With HISS, we obtain for LaSeCl(100) (space group Pnma) (film 7.5 angstroms in thickness) a computed Eg of 2.80 eV.

With DFT (PBEsol), we obtain for C-type lanthana a lattice constant a of 11.28 Å. Experiment gives it a = 11.329 Å (cubic, powder, 298 K, minority phase in V-Fe-Ti-Cr-La alloy, 3 at% La, XRD Rietveld refinement).

With DFT (r2SCAN), we obtain for HfZr2Ga2 (space group P4/mbm) a formation energy from the elements of -0.60 eV/atom.

With MS-PBEl, we obtain for the point defect As_P^0 (site 1 of 3) in Al6P3As2Sb (space group Cm) (36-atom cell, chemical potentials of the pure elements) (remark: doubtful: it includes the strain energy of another functional's geometry) a formation energy E_f of 0.26 eV.

With hybrid DFT (HSE06), we obtain for YAu4Sn(101) (space group P4/mmm) (film 13.5 angstroms in thickness) (remark: doubtful: it includes the strain energy of another functional's geometry) a surface energy γ of 1.02 J/m^2.

With DFT (r2SCAN), we obtain for Ba2AuSb(110) (space group Fm-3m) (film 14.3 angstroms in thickness) an E_vac − E_CBM of 2.45 eV.

With DFT (r2SCAN), we obtain for the point defect v_Se^0 (next to 4 Sr and 2 Y) in Sr4YSe5 (space group I4/m) (30-atom host supercell) a density of electronic states g(E) within roughly 0.4 eV on either side of the Fermi level of 0.317 states/eV per atom.

Calculations on the point defect Ti_Zr (site 3 of 5) in Zr12PdIn3 (space group P4/mmm) (x_Ti = 8.33%) with DFT (PBEsol) yield a density of electronic states g(E) within roughly 0.4 eV on either side of the Fermi level of 1.042 states/eV per atom.